Calculated properties

## ordered Sc₀.₇₅Al₀.₂₅N in No. 215, neutral antisite Al on the Sc sublattice (AlSc), vs. pure elements, 32 atoms/cell
r²SCAN results
formation energy E_f: 0.7 eV

## CaMnSi in No. 129, (100)-oriented surface, slab thickness = 3.9 Å
LDA results
D(E) averaged from about 0.2 eV below to about 0.2 eV above EF: 0.940 states/eV per atom
DOS spin polarization near EF: -57.97 %
maximum local spin moment: 2.683 μB

## marcasite-type FeP2 in Pnnm, (010) surface, 11.3 Å film
PBE results
remark: doubtful
ionization potential: 5.3 eV

## BiSbO₂Br₂ in No. 74
PBE+D3(BJ) results
average bond length from Sb to its 4 closest atoms: 2.209 angstrom

## MoNiSi in F-43m, (110) surface, 5.9 Å film
r²SCAN results
remark: doubtful
D(E) averaged from about 0.2 eV below to about 0.2 eV above EF: 0.498 states/eV per atom

## ordered Sc₀.₅Al₀.₅N in No. 166, (112̄0)-oriented surface, slab thickness = 6.1 Å
PET-OMat-S (machine-learned potential) results
E_surf: 2.3 J/m²

## cuprostibite (Cu₂Sb)
WC results
D(E) averaged from about 0.2 eV below to about 0.2 eV above EF: 0.310 states/eV per atom

## TiMoAl10 in P312, Zn substituting for Al (site 4 of 5), 1 in 30
PBEsol results
cell parameter a: 4.920 angstrom
c-axis lattice parameter: 8.919 angstrom
⟨dNN⟩ (dopant site, 12-fold coordination): 2.797 angstrom
lattice volume change on a per-atom basis: -0.083 %

## PtNiGeSi in No. 11, (010)-oriented surface, slab thickness = 7.2 Å
PW91 results
D(E) averaged from about 0.2 eV below to about 0.2 eV above EF: 0.555 states/eV per atom

## TaC in No. 186, Ga-on-Ta substitution (GaTa) (site 2 of 2), substituted fraction x = 1/16
PBEsol results
remark: doubtful: it includes the strain energy of another functional's geometry
energy of substitution: 2.1 eV

## TiMoN2 in P-6m2, (11-20) surface, 7.1 Å film
LDA results
D(E) averaged from about 0.2 eV below to about 0.2 eV above EF: 0.641 states/eV per atom

## In₂AlP₃ in No. 156, (112̄0)-oriented surface, slab thickness = 8.1 Å
PET-OMat-S (machine-learned potential) results
E_surf: 0.6 J/m²

## CoCu₂Al₃ in No. 123, neutral antisite Co on the Al sublattice (CoAl) (next to 6 Al and 8 Cu), supercell of 24 atoms
PBEsol results
average nearest-neighbor outward relaxation at the defect site: -0.021 angstrom
displacement d_max of the most displaced host atom: 0.062 angstrom

## TiTa in No. 65, (010)-oriented surface, slab thickness = 11.5 Å
PET-OMat-S (machine-learned potential) results
E_surf: 1.8 J/m²

## WMo2Si6 in C222, (001) surface, 13.2 Å film
PBE results
calculated band gap: 0.0 eV

## ordered W₀.₅Mo₀.₅Si₂ in No. 67, (110)-oriented surface, slab thickness = 3.9 Å
PBE results
D(E) averaged from about 0.2 eV below to about 0.2 eV above EF: 0.640 states/eV per atom

## Cu2Al3 in I4/mmm, Si substituting for Al (next to 8 Al and 4 Cu), 1 in 15
r²SCAN results
D(E) averaged from about 0.4 eV below to about 0.4 eV above EF: 0.306 states/eV per atom

## Re₃N in No. 38, at a (112̄0) biaxial strain of +3%
PBEsol results
D(E) averaged from about 0.4 eV below to about 0.4 eV above EF: 0.473 states/eV per atom

## ordered Ba₀.₂₅Sr₀.₇₅Si₂ in No. 155
PET-MAD-S 1.6 (machine-learned potential) results
cell volume per atom: 24 Å³ per atom

## W₂AlN in No. 194
PET-MAD-S 1.6 (machine-learned potential) results
modulus of rigidity (Hill average): 148.8 GPa
Hill Young's modulus EH: 374.5 GPa
C11: 441.4 GPa
C12: 203.5 GPa
C13: 107.8 GPa
C33: 611.8 GPa

## CuHFCl in No. 160
r2SCAN+D3(BJ)-ATM results
cell volume per atom: 17 Å³ per atom

## thortveitite-type In₂Si₂O₇, (110)-oriented surface, slab thickness = 10.5 Å
PBE+D3 results
conduction band minimum below the vacuum level: 5.1 eV

## TaW in No. 65, (100)-oriented surface, slab thickness = 6.5 Å
vdW-DF results
calculated band gap: 0.0 eV

## RuO2 in Pa-3, H substituting for O, 1 in 16
PBEsol results
remark: doubtful: the average over energy may be far from the value at the Fermi level itself, and can even change the other way
D(E) averaged from about 0.4 eV below to about 0.4 eV above EF: 0.518 states/eV per atom

## VNb2N3 in P-62m
SCAN results
D(E) averaged from about 0.4 eV below to about 0.4 eV above EF: 0.132 states/eV per atom

## ZrLi in P4/nmm
PBEsol results
cell parameter a: 3.017 angstrom
c-axis lattice parameter: 9.190 angstrom
density: 3.898 g/cm³
nearest-neighbor distance averaged over all atoms: 3.007 angstrom
shortest interatomic distance: 2.998 angstrom

## AlB₃P₂As₂ in No. 160, neutral antisite Al on the As sublattice (AlAs) (4-fold site), vs. pure elements, 32 atoms/cell
r²SCAN results
remark: doubtful: it includes the strain energy of another functional's geometry
formation energy E_f: 2.0 eV

## ordered Sc₀.₅In₀.₅N in No. 156, (112̄0)-oriented surface, slab thickness = 3.5 Å
PBEsol results
E_surf: 1.4 J/m²

## MgAg₃ in No. 139, (100)-oriented surface, slab thickness = 10.2 Å
r²SCAN results
workfunction: 3.9 eV

## InGaSSe in No. 160, N-on-S substitution (NS) (next to 3 In), substituted fraction x = 1/8
rev-vdW-DF2 results
remark: doubtful: the moment doesn't fit the electron count, so bands are partly filled on this k-mesh
total magnetization of the cell: 0.856 μB
maximum local spin moment: 0.270 μB

## Sn₂SeO₃ in No. 166
MACE-MPA-0 (machine-learned potential) results
C44: 39.66 GPa
largest normal-mode wavenumber at the simulation cell's Brillouin-zone center: 495.4 cm^-1
νH: 0.296
aggregate compressional wave velocity VP: 4.676 km s⁻¹
vt (polycrystal): 2.518 km s⁻¹
ΘD (elastic): 321.5 K

## TaMoSe₄ in No. 8, nanosheet, 3 monolayers
r²SCAN results
workfunction: 5.6 eV